Simulation summary

According to rev-vdW-DF2, H elimination from adsorbed Ru(dmpd)2, Ru(dmpd)2* → Ru(CH3C(CH)CHC(CH2)CH3)(dmpd)* + H*, on Ru(0001) at a NH precoverage of 7.5 nm⁻² (1.59 nm² cell, dmpd: 2,4-dimethylpentadienyl) (remark: the layer has a lower arrangement that the search missed) has a net charge on the adsorbate at the saddle point (Bader partitioning) of -0.44 e.